r²SCAN run on Y3NiGa3Si2 (space group P31m) finished: cell parameter a = 6.859 Å, unit cell dimension c = 4.133 Å